## PdCuSn₄ intermetallic in Fmmm, No. 69, neutral Pd-on-Cu antisite, pure-element reservoirs, 24-atom supercell
r2SCAN+SOC results
remark: doubtful: it includes the strain energy of another functional's geometry
E_form: -1.28 eV

## indium gallium aluminum arsenide (InGa₄Al₂As₇) in R3m, No. 160, neutral Al-on-As antisite (site 5 of 7), pure-element reservoirs, 42-atom supercell
r2SCAN+D3(BJ) results
remark: doubtful: it includes the strain energy of another functional's geometry
E_form: 2.81 eV

## YAuBi₂ intermetallic in P4/mmm, No. 123, neutral Au vacancy, pure-element reservoirs, 32-atom supercell
DFT (PBEsol) results
E_form: 0.59 eV

## Sr3RhIn3Sn2 in P31m, neutral Sn vacancy, 27-atom cell, from the pure elements
DFT (r2SCAN) results
E_form: 0.97 eV

## indium gallium aluminum nitride (In₄GaAlN₆) in R3, No. 146, neutral N vacancy (next to 1 Ga and 3 In), pure-element reservoirs, 24-atom supercell
r2SCAN+D3(BJ) results
E_form: 2.07 eV

## VWRu₆ intermetallic in P6̄m2, No. 187, neutral W-on-Ru antisite (site 2 of 2), pure-element reservoirs, 24-atom supercell
OFR2 results
remark: doubtful: it includes the strain energy of another functional's geometry
E_form: 0.12 eV

## NbAlCN in P3m1, No. 156, neutral N-on-Al antisite (next to 4 C), pure-element reservoirs, 36-atom supercell
hybrid DFT (HSE06) results
remark: doubtful: it includes the strain energy of another functional's geometry
E_form: 5.79 eV

## magnesium zinc aluminum germanide (Mg₃ZnAl₃Ge₂) in P31m, No. 157, neutral Al vacancy, pure-element reservoirs, 27-atom supercell
DFT (PBEsol) results
E_form: 0.53 eV